First-principles data

We ran DFT-PBEsol on the band of the bend of OH bonded to Si (the higher in wavenumber of 2 such; one mode per cell) at the reacting site after the step B-O-H* + HfCl4 → B-O-HfCl3* + HCl (earlier: BCl3 binds at O-H and loses Cl as HCl, then H2O replaces the grafted group's Cl with OH, releasing HCl (twice)) on α-cristobalite SiO2(101) with a single-silanol density of 4.9 nm⁻² (supercell cross-section 1.6 nm²) (remark: not checked against measurements; the product may have lower forms) and found that its I_IR per cell (E ⊥ surface) is 15 km/mol.